| formula | space group | method | total magnetic moment per atom [μ_B/atom] |
|---|---|---|---|
| In2Y5As | Ama2, No. 40 | DFT-r2SCAN | 0.00 |
| InCd2Li2 | P4/mbm, No. 127 | DFT-r2SCAN | 0.00 |
| Al2SrAs2 | R-3m, No. 166 | r2SCAN+rVV10 | 0.00 |
| MoNb2Si2 | C2/m, No. 12 | DFT-r2SCAN | 0.00 |
| technetium mononitride | P63/mmc, No. 194 | DFT-r2SCAN | 0.00 |
| La3CsO5 | R3m, No. 160 | DFT-r2SCAN | 0.00 |
| KLi2As | Pmmn | DFT-PBE | 0.00 |
| glaserite-type K3Na(SeO4)2 | P-3m1 | r2SCAN+rVV10 | 0.00 |